Calculated properties

RPBE ΔSCF on r2SCAN+rVV10 geometries predicts that a surface Mo atom (bonded to 10 Mo, and to 2 Cl of the adsorbate; 0.2 Å above the adsorbate-free surface's top heavy atom) beside the adsorbed product of the step WCl4* → WCl3* + Cl* (earlier: WCl5 dissociates at its bond to Cl) on adsorbate-free Mo(110) (coverage 0.89 per nm²) (remark: its lab check passed, but had no case like this; the product may have lower forms) has a core-level Mo 3d5/2 binding energy (from the Fermi level, calibrated to one measured line) of 227.90 eV and a core-level Mo 3d5/2 binding-energy shift (relative to the substrate's own line) of 0.00 eV.